Compound	Symmetry	System	Method	Remark	Result
4H-SiC	P63mc	interstitial Ti, net spin 2 μB at charge +2 and 3 μB at charge +1	HISS + one-dimensional multiphonon theory with HSE06 coupling	other routes probably dominate; depends on where the coupling is taken; such values missed their lab check badly, and real capture can be far faster	direct MPE electron capture cross section at 300 K (initial charge +2) 1.4e-20 cm²
monoclinic HfO2	-	B in an interstitial position, spin magnetic moments of 0 and 1 μB in charge states +1 and 0, respectively	HSE06 + one-dimensional multiphonon theory	one charge is never the lowest (negative U); from an extrapolated curve; near or past the s-wave limit, so it only shows fast capture; such values missed their lab check badly, and real capture can be far faster	direct MPE electron capture cross section at 300 K (initial charge +1) 6.2e-13 cm²; direct MPE electron capture cross section at 150 K (initial charge +1) 1.3e-12 cm²; direct MPE electron capture cross section at 450 K (initial charge +1) 4e-13 cm²; C_n (300 K, direct multiphonon capture, defect charge q = +1 before capture) 5.8e-06 cm³/s; E_a of the electron capture cross section around 300 K, defect initially in charge state +1 -0.03 eV